{"formula": "C", "sg": "Fd-3m, #227", "case": "Zr interstitial, at the lowest point of the migration energy curve", "xc": "DFT-r2SCAN", "remark": "depends on the cell's size; this method missed its lab check", "defect relaxation volume for q = 0 [Å3]": 28.2}
{"formula": "ferroelectric orthorhombic HfO2", "case": "Ca interstitial, at the lowest point of the migration energy curve", "xc": "DFT-HSE06", "remark": "depends on the cell's size; a rival form or path lies close; not checked against measurements", "relaxation volume for q = +2, EF at the VBM [Å3]": 20.6, "relaxation volume ΔV_rel of the +2 charge state, Fermi energy at the conduction band edge [Å3]": 23.5}
{"formula": "Si", "case": "substitutional In impurity, lowest-energy structure taken separately for each charge", "xc": "DD-r²SCAN", "defect relaxation volume for q = 0 [Å3]": 11.7, "rate of change of formation energy with (001) in-plane biaxial tensile strain at charge 0 [meV/%]": -92, "strain derivative of the defect formation energy for uniaxial stress along [110] (tensile strain positive), charge state 0, minimum over defect orientations [meV/%]": -69, "strain derivative of the defect formation energy for uniaxial stress along [110] (tensile strain positive), charge state 0, maximum over defect orientations [meV/%]": -17}
{"formula": "alpha-Al2O3", "sg": "R-3c", "case": "interstitial Co, in its lowest form at each charge", "xc": "DD-r²SCAN", "remark": "not checked against measurements", "relaxation volume for q = +1, EF at the VBM [Å3]": 9.9, "relaxation volume ΔV_rel of the +1 charge state, Fermi energy at the conduction band edge [Å3]": 17.9}
{"formula": "3C-SiC", "sg": "F-43m, #216", "case": "Fe substitutional on Si, lowest-energy structure taken separately for each charge", "xc": "DFT-r2SCAN", "remark": "the spin is unsure; not checked against measurements", "relaxation volume for q = +1, EF at the VBM [Å3]": 0.1, "relaxation volume ΔV_rel of the +1 charge state, Fermi energy at the conduction band edge [Å3]": -0.3, "minimum dE_f/dε over defect orientations for biaxial tensile strain in the (001) plane, q = +1, EF at the VBM [meV/%]": -11, "upper bound over defect orientations of the formation energy change per unit tensile biaxial strain in the (001) plane, charge +1, Fermi level at VBM [meV/%]": 15, "strain sensitivity of the defect formation energy under [110] uniaxial tensile stress, signed minimum over orientations (q = +1, Fermi level at VBM) [meV/%]": -6, "max. dE_f/dε over orientations (uniaxial stress ∥ [110], tensile ε > 0, q = +1, EF = E_VBM) [meV/%]": 8}
{"formula": "HfZrO4", "sg": "Pc, #7", "case": "Rh substitutional on Hf, ordered alloy, lowest-energy configuration for each charge state", "xc": "DFT-HSE06", "remark": "not checked against measurements", "defect relaxation volume for q = 0 [Å3]": -0.5}
{"formula": "ZnO", "case": "In substitutional on Zn, lowest-energy structure taken separately for each charge", "xc": "DFT-r2SCAN", "remark": "not checked against measurements", "relaxation volume for q = +1, EF at the VBM [Å3]": 9.2, "relaxation volume ΔV_rel of the +1 charge state, Fermi energy at the conduction band edge [Å3]": 10.8, "linear strain dependence of the formation energy under in-plane biaxial tension on (001), defect charge +1, Fermi level pinned at the valence band edge [meV/%]": -110, "strain sensitivity of the charged-state formation energy at the VBM, q = +1, uniaxial tensile stress along [100], signed per unit tensile strain [meV/%]": -29}
{"formula": "InGaZnO4", "sg": "P2/m, #10", "case": "complex of a Sn substitutional on Ga and a missing O atom, ordered-cation model, ground-state structure for each q", "xc": "DFT-HSE06", "remark": "the pair may not be bound; not checked against measurements", "relaxation volume for q = +3, EF at the VBM [Å3]": 22.0, "relaxation volume ΔV_rel of the +3 charge state, Fermi energy at the conduction band edge [Å3]": 33.1, "linear strain dependence of the formation energy under in-plane biaxial tension on (001), defect charge +3, Fermi level pinned at the valence band edge [meV/%]": 142, "strain sensitivity of the charged-state formation energy at the VBM, q = +3, uniaxial tensile stress along [100], signed per unit tensile strain [meV/%]": 0}
{"formula": "θ-CuAl2", "sg": "I4/mcm, #140", "case": "Ti substitutional on Cu", "xc": "DFT-r2SCAN", "remark": "not checked against measurements", "relaxation volume [Å3]": 11.5, "dE_f/dε for biaxial strain in the (001) plane, tension positive [meV/%]": -104, "strain derivative of the defect formation energy under uniaxial tension along [100] [meV/%]": -33}
{"formula": "GaN", "case": "Cr substitutional on Ga, lowest-energy structure taken separately for each charge", "xc": "HSEsol", "remark": "not checked against measurements", "defect relaxation volume for q = 0 [Å3]": 1.1, "rate of change of formation energy with (001) in-plane biaxial tensile strain at charge 0 [meV/%]": -61, "strain derivative of the defect formation energy for uniaxial stress along [100] (tensile strain positive), charge state 0, minimum over defect orientations [meV/%]": -54, "strain derivative of the defect formation energy for uniaxial stress along [100] (tensile strain positive), charge state 0, maximum over defect orientations [meV/%]": -4}
{"formula": "β-Ga2O3", "case": "complex of a C substitutional on O and a N substitutional on O, lowest-energy structure taken separately for each charge", "xc": "DD-r²SCAN", "remark": "not checked against measurements", "relaxation volume for q = -1, EF at the VBM [Å3]": 6.1, "relaxation volume ΔV_rel of the -1 charge state, Fermi energy at the conduction band edge [Å3]": -1.1, "linear strain dependence of the formation energy under in-plane biaxial tension on (001), defect charge -1, Fermi level pinned at the valence band edge [meV/%]": -280, "strain sensitivity of the charged-state formation energy at the VBM, q = -1, uniaxial tensile stress along [100], signed per unit tensile strain [meV/%]": -88}
{"formula": "bixbyite In2O3", "case": "Li substitutional on In, lowest-energy structure taken separately for each charge", "xc": "DFT-r2SCAN", "remark": "not checked against measurements", "relaxation volume for q = -2, EF at the VBM [Å3]": -0.2, "relaxation volume ΔV_rel of the -2 charge state, Fermi energy at the conduction band edge [Å3]": -11.0, "minimum dE_f/dε over defect orientations for biaxial tensile strain in the (001) plane, q = -2, EF at the VBM [meV/%]": -3, "upper bound over defect orientations of the formation energy change per unit tensile biaxial strain in the (001) plane, charge -2, Fermi level at VBM [meV/%]": 5, "strain sensitivity of the defect formation energy under [110] uniaxial tensile stress, signed minimum over orientations (q = -2, Fermi level at VBM) [meV/%]": -6, "max. dE_f/dε over orientations (uniaxial stress ∥ [110], tensile ε > 0, q = -2, EF = E_VBM) [meV/%]": 9}
{"formula": "Ge", "sg": "Fd-3m, #227", "case": "N substituting for Ge at an intrinsic stacking fault (ISF) on (111), net charge 0, dopant plus its carrier, as at high doping levels", "xc": "r²SCAN (VASP)", "V_rel (far from the fault) [Å3]": -21.6}
{"formula": "β-Si3N4", "sg": "P6_3/m, #176", "case": "Ta substitutional on Si, lowest-energy structure taken separately for each charge", "xc": "DFT-HSE06", "remark": "not checked against measurements", "relaxation volume for q = +1, EF at the VBM [Å3]": 9.2, "relaxation volume ΔV_rel of the +1 charge state, Fermi energy at the conduction band edge [Å3]": 11.4, "linear strain dependence of the formation energy under in-plane biaxial tension on (001), defect charge +1, Fermi level pinned at the valence band edge [meV/%]": -190, "strain sensitivity of the defect formation energy under [100] uniaxial tensile stress, signed minimum over orientations (q = +1, Fermi level at VBM) [meV/%]": -94, "max. dE_f/dε over orientations (uniaxial stress ∥ [100], tensile ε > 0, q = +1, EF = E_VBM) [meV/%]": -26}
{"formula": "Ni", "case": "substitutional Ti impurity", "xc": "DFT-PBEsol", "remark": "the same calculation in RPBE missed its lab check", "relaxation volume [Å3]": 3.5, "dE_f/dε for biaxial strain in the (111) plane, tension positive [meV/%]": -70, "strain derivative of the defect formation energy under uniaxial tension along [100] [meV/%]": -14}